Simulation summary

Compound & Symmetry & Case & Functional & Remark & Result \\
\hline
monoclinic ZrO$_{2}$ & P2$_{1}$/c & C replacing O & HSE06 & - & metastable ε(2+/3+) − E$_{v}$ 3.04 eV; metastable E$_{c}$ − ε(2+/3+) 2.17 eV; metastable ε(+/2+) − E$_{v}$ 2.88 eV; metastable E$_{c}$ − ε(+/2+) 2.32 eV; metastable ε(0/+) − E$_{v}$ 3.00 eV; metastable donor ionization energy (0/+) 2.20 eV \\
Ca$_{5}$(BO$_{3}$)$_{3}$F & Cm & vacant O site, 4b site (0.43, 0.23, 0.24), under growth conditions most favorable to the defect & r²SCAN with HSE06 band edges & further charges may be stable & defect formation enthalpy with the Fermi energy at midgap 1.28 eV \\